silver (001), 10.1 Å thick film by GGA-PBEsol -> mean distance to the nearest neighbour 2.842 Å, distance between the film's outermost nuclei 8.030 Å, shortest distance between two atoms 2.836 Å